Computed values

Compound & Space group & Theory & Remark & Result \\
\hline
Mn3Se2S4 & P3m1 & r2SCAN+rVV10 & - & elastic modulus c33 20.2 GPa \\
V12IrGa3 & Pmmm & r2SCAN & - & Vzz(Ir) 2.41 ×10²¹ V/m²; iridium electric field gradient (EFG) asymmetry parameter 0.19; magnitude of e²qQ/h at the Ir site 47.5 MHz; highest zero-field quadrupole resonance frequency of the Ir nuclei 23.9 MHz \\
CoPt2Zn & Pmmm & r2SCAN + spin-orbit coupling & - & orbital moment μL of Pt for b-axis magnetisation 0.036 μB; orbital contribution to the Co magnetic moment with spins oriented along the c axis 0.049 μB; orbital contribution to the Pt magnetic moment with spins oriented along the c axis 0.040 μB \\
non-crystalline Co75Zr16B9 (at.%) & - & r2SCAN & a learned potential made the glass; the density missed its lab check & mean coordination by solid-angle shells 12.110; mean bond length by solid-angle shells 2.567 Å \\